DFT results

formula, symmetry, functional, result, measured
AlI₃, "P2₁/c, No. 14", HSE06, calculated minimum direct band gap 4.07 eV, -
NaScF4, P4/nbm, PBEsol, calculated minimum direct band gap 6.30 eV, -
KNa₂H₃, "P-3m1, No. 164", HSE06, calculated minimum direct band gap 4.57 eV, -
KZnGaCl₄, "Pnma, No. 62", r2SCAN, calculated minimum direct band gap 4.57 eV, -
NaSbO₂, "P2₁, No. 4", HSE06, calculated minimum direct band gap 3.53 eV; density 4.56 g/cm^3, -
NaLi2H3, P-3m1, r2SCANh, calculated minimum direct band gap 5.07 eV; density 1.11 g/cm^3, -
wolframite-type FeVO₄, "P2/c, No. 13", r2SCAN+U, calculated minimum direct band gap 2.05 eV, "FeVO4 (phase I, P-1): band gap 2.1 eV"
romarchite (SnO), -, optB86b-vdW, calculated minimum direct band gap 2.03 eV, smallest direct gap 2.27 eV
LuAuO₂, "R-3m, No. 166", HSE06, calculated minimum direct band gap 3.47 eV, -
CdZn(SeCN)₄, "P1, No. 1", HSE06, calculated minimum direct band gap 4.36 eV, -
Na₂WO₄, "C2/c, No. 15", HSE06, calculated minimum direct band gap 5.50 eV, -
Mg₂ThSiN₄, "I-42m, No. 121", HSE06, calculated minimum direct band gap 3.78 eV, -
ScTiTaO₆, "Pc, No. 7", HSE06, calculated minimum direct band gap 4.82 eV; calculated energy gap including spin-orbit interaction 4.80 eV, -
NaHfF₅, "Cmcm, No. 63", r2SCAN, calculated minimum direct band gap 8.08 eV, -
Pb₂PoTe, "R-3m, No. 166", HSE06, calculated minimum direct band gap 0.89 eV, -
Mg₂C₂AsN₃, "C2, No. 5", HSE06, calculated minimum direct band gap 3.07 eV, -